{"formula": "ThPt2", "sg": "I4/mmm", "xc": "r2SCAN", "formation energy [eV per atom]": -1.3}
{"formula": "hexagonal Ba2 Ga1 O5 Sc1", "sg": "No. 194", "xc": "r2SCAN", "formation energy [eV per atom]": -3.0}
{"formula": "tetragonal B2 Cs1 Ir2", "sg": "No. 139", "xc": "r²SCAN+rVV10", "formation energy [eV per atom]": -0.3}
{"formula": "orthorhombic Cs1 O3 Pa1", "sg": "No. 63", "xc": "r²SCAN+rVV10", "formation energy [eV per atom]": -3.3}
{"formula": "LaIn2", "sg": "Imma", "xc": "r2SCAN", "formation energy [eV per atom]": -0.7}
{"formula": "monoclinic F8 Hf1 Pd1", "sg": "No. 12", "xc": "r²SCAN+rVV10", "formation energy [eV per atom]": -2.6}
{"formula": "hexagonal Al1 In1 S3", "sg": "No. 169", "xc": "HSE06", "formation energy [eV per atom]": -1.0}
{"formula": "monoclinic I1 N1 Sr1", "sg": "No. 12", "xc": "vdW-DF-cx", "formation energy [eV per atom]": -1.1}
{"formula": "half-Heusler TiFeSb", "xc": "r2SCAN", "formation energy [eV per atom]": -0.4}
{"formula": "In3SnBr5", "sg": "P-1", "xc": "r²SCAN+rVV10", "formation energy [eV per atom]": -0.7}
{"formula": "trigonal B2 Cd1 O6 Pb2", "sg": "No. 147", "xc": "vdW-DF3-opt2", "formation energy [eV per atom]": -1.8}
{"formula": "tetragonal La1 Ta5 W3 Zr1", "sg": "No. 129", "xc": "r2SCAN", "formation energy [eV per atom]": 0.0}
{"formula": "cubic Laves phase PrMg₂", "xc": "PBE", "formation energy [eV per atom]": -0.1}
{"formula": "Mg3BN3", "sg": "P63/mmc", "xc": "r2SCAN", "formation energy [eV per atom]": -1.0}
{"formula": "TlPb2Se6", "sg": "I4/mcm", "xc": "r²SCAN+rVV10", "formation energy [eV per atom]": -0.3}
{"formula": "TlCoS2", "sg": "R-3m", "xc": "r²SCAN+rVV10", "formation energy [eV per atom]": -0.4}
{"formula": "monoclinic As2 Co1 Pr1", "sg": "No. 11", "xc": "r2SCAN", "formation energy [eV per atom]": -0.9}
{"formula": "hexagonal Al1 B4 N1 O6", "sg": "No. 186", "xc": "r2SCAN", "formation energy [eV per atom]": -2.6}
{"formula": "hexagonal Cs1 Ge5 Ir3", "sg": "No. 191", "xc": "r²SCAN+rVV10", "formation energy [eV per atom]": 0.0}
{"formula": "HoIrPtSi2", "sg": "P4/nmm", "xc": "r2SCAN", "formation energy [eV per atom]": -1.2}
{"formula": "Sm3Sc3Pd2Pt", "sg": "P-62m", "xc": "r2SCAN", "formation energy [eV per atom]": -0.7}
{"formula": "rhombohedral Li1 Sb2 Te4", "sg": "No. 160", "xc": "r2SCAN", "formation energy [eV per atom]": -0.2}
{"formula": "tetragonal Ba1 Br1 O2 Sb1", "sg": "No. 129", "xc": "r²SCAN+rVV10", "formation energy [eV per atom]": -2.1}
{"formula": "SmCoGe2", "sg": "Cmcm", "xc": "r2SCAN", "formation energy [eV per atom]": -0.6}
{"formula": "orthorhombic F1 Hf1 N1", "sg": "No. 69", "xc": "r2SCAN", "formation energy [eV per atom]": -2.8}
{"formula": "RaO", "sg": "P63/mmc", "xc": "r2SCAN", "formation energy [eV per atom]": -2.5}
{"formula": "TlAsO2", "sg": "Cc", "xc": "r²SCAN+rVV10", "formation energy [eV per atom]": -1.1}
{"formula": "LuYIr2", "sg": "Fm-3m", "xc": "r2SCAN", "formation energy [eV per atom]": -0.9}
{"formula": "orthorhombic In1 La2 Ni1", "sg": "No. 63", "xc": "r2SCAN", "formation energy [eV per atom]": -0.4}
{"formula": "monoclinic Ni6 Sn6 Ta5", "sg": "No. 8", "xc": "r2SCAN", "formation energy [eV per atom]": -0.2}
{"formula": "yellow thallium iodide", "measured": "formation enthalpy = -123.9 kJ/mol (298 K)", "xc": "r²SCAN+rVV10", "formation energy [eV per atom]": -0.7}
{"formula": "tetragonal Ce1 Co2 Si2", "sg": "No. 139", "xc": "r2SCAN", "formation energy [eV per atom]": -0.7}